First-principles data

At the revPBE level, NiPTi4 [P4/mcc] shows a D(E) averaged from about 0.4 eV below to about 0.4 eV above EF of 1.019 states/eV per atom.